Computed values

CCHCH$_{2}$CCCHCHC* dissociation into CCH$_{2}$CHC* and CCHCHC* on O-precovered Rh(211) (5.6 O/nm²), surface cell area 1.07 nm² | harmonic transition-state theory on rev-vdW-DF2 (remark: this method missed its lab check on clean surfaces' barriers; the layer rearranges into a higher form than its reference, and a lower one may exist; the barrier may be too high, as the path starts above the reactants' lowest state; the saddle has no imaginary mode on a rigid slab; the surface itself rearranges; the search may have missed a lower arrangement of the layer) | log10 of the backward rate constant in s⁻¹ (300 °C, per site at unit coverages) -1.6
HI* → H* + I* on CH$_{2}$CHCH$_{2}$-precovered Ir(111) (2.9 CH$_{2}$CHCH$_{2}$/nm²), surface cell area 1.03 nm² | harmonic transition-state theory on RPBE//rev-vdW-DF2 (remark: no saddle, as the path falls straight to the products) | log10 of the backward rate constant in s⁻¹ (300 °C, per site at unit coverages) 2.8